Simulation summary

[PBEsol on HSE06 geometries] AlN, Si on the Al site adjacent to Zr on the Al site, charge 0, spin 1, about C1 symmetry, nucleus: Al with 4 N at 1.84 to 1.91 Å, 3.19 Å from the atom with the most spin (remark: the sign means little, as η is near 1): e²qQ/h of ²⁷Al = 3.11 MHz
[DD-PBE0 on HSE06 geometries] θ-Al2O3, Hf on the Al site adjacent to an Al vacancy, charge -1, spin 1/2, on the Al site with 4 O at a mean 1.77 Å and the Al site with 6 O at a mean 1.93 Å, about Cs symmetry, nucleus: Al with 6 O at 1.84 to 2.05 Å, 1.89 Å from the atom with the most spin, mean of 2 alike: e²qQ/h of ²⁷Al = 3.69 MHz, net unpaired spin inside the atomic Voronoi polyhedron = -0.005 electrons